{"formula": "BaLaNiO4", "sg": "Cmcm", "xc": "PET-OMAD-S (machine-learned potential)", "bulk modulus [GPa]": 127}
{"formula": "Na₂SnBr₄", "sg": "Cmmm", "case": "neutral Sn self-interstitial, 28-atom cell", "xc": "r²SCANh", "calculated widest gap near the Fermi level [eV]": 1.845, "calculated gap between filled and empty levels [eV]": 1.240}
{"formula": "filled skutterudite ThFe₄P₁₂", "case": "neutral P vacancy defect, 34-atom cell", "xc": "DFT-HSE06", "calculated widest gap near the Fermi level [eV]": 0.675, "calculated gap between filled and empty levels [eV]": 0.675, "net spin moment of the cell [μB]": 1, "largest spin moment on one atom [μB]": 0.443}
{"formula": "Nb5Te", "sg": "C2/m", "case": "Se substituting for Te, 1 in 4", "xc": "optB88-vdW", "remark": "doubtful: it includes the strain energy of another functional's geometry", "substitution energy [eV]": -0.45}